Calculated properties

H interstitial in amorphous In-Mg-O (In:Mg = 5:1) by DD-PBE0 (remark: a learned potential made the glass; the activation energy is too high, to judge by measurements on In-Ga-Zn oxides) → sample-to-sample σ of the long-range E$_m$ referenced to the deepest site, q = +1 0.22 eV
O-vacancy defect in amorphous In$_2$O$_3$ by HISS (remark: a learned potential made the glass; not checked against measurements; some of HISS's saddles weren't converged) → sample-to-sample σ of the long-range E$_m$ referenced to the deepest site, q = +2 0.20 eV